Ca2BiInO6 in #146; r2SCAN; cell volume per atom: 13.6 Å³/atom
HfTa3Ga2(110) slab in #42; r2SCAN; work function φ: 4.05 eV
LiAg2Cl3 in #36; r2SCAN; cell volume per atom: 24.3 Å³/atom
V2Cu3Sb4 in P63/mmc, (11-20) surface; r2SCAN; surface formation energy: 0.84 J/m²